TaP in I4_1md, neutral interstitial Ta, in the tantalum-rich limit, using a cell of 36 atoms
functional: r2SCAN+D3(BJ)
ΔEf: 6.83 eV